DFT results

Formula, Case, Method, Remark, 0/-1 CTL with respect to the VBM of Si [eV]
nitrided SiO₂ on Si(001), "Si dangling bond (backed by three Si, a model of the Pb1 centre) near the interface, d_int = 0.6 Å (in Si, from interface #2)", r²SCAN, one site in one model; the same calculation in HSE06 failed its lab check, 0.63